Simulation summary

Q: What does HSE06 give for Sb_Te (site 2 of 4) in Pb5SnTe6 (P2/m) (sublattice concentration 1/12) (remark: doubtful: it includes the strain energy of another functional's geometry)?
A: The energy of substitution is 1.4 eV.

Q: What does PBEsol give for Pt_Pd (site 2 of 4) in WPd9Zn2 (P4/mmm) (sublattice concentration 1/36)?
A: The energy of substitution is -0.1 eV.

Task: estimate the SevenNet-0 (machine-learned potential) result for Se_Si (site 2 of 2) in 4H-carborundum (P6_3mc) (sublattice concentration 1/16).
Answer: energy of substitution 3.7 eV

Task: estimate the MS1 result for Ca substituting for Ti in beta-Ti3Au (Pm-3n) (1 in 24) (remark: doubtful: it includes the strain energy of another functional's geometry).
Answer: energy of substitution 2.8 eV